Task: estimate the r2SCAN+rVV10 result for Bi2CuNd (P4/nmm) (remark: 4f moments left out).
Answer: magnetization M 0.0 μB per atom

Q: What does LDA give for Au4Li5 (P-3m1)?
A: The ΔHf is -0.5 eV/atom.